First-principles data

formula, symmetry, case, functional, remark, result
bismuth tetroxide, C2/c, (110) slab, r2SCAN, may be polar, surface energy 1.1 J/m²
ZrCoSi, P4/nmm, -, r2SCAN, -, formation energy -0.8 eV per atom
WMoN₄, P2₁2₁2₁, -, r2SCAN, -, volume 12 Å³ per atom
BaNiTeO6, P312, -, r²SCAN+U, -, formation energy -1.6 eV per atom
Nb₁₂Mn₃Ru, Pm3̄m, -, r2SCAN, -, volume 17 Å³ per atom
Mn₂₂SnB₆, Fm3̄m, -, r2SCAN, -, largest atomic moment 3.63 μB; magnetisation 0.13 T; size of the spin polarisation at Fermi level 20 %; lead of parallel spins over the best other order -211 meV per magnetic atom
Na₄MgWO₆, Fdd2, (103) slab, r²SCAN+rVV10, -, surface energy 0.9 J/m²
Pd₂HfTaSe₆, C2/m, -, r²SCAN+rVV10, -, formation energy -0.9 eV per atom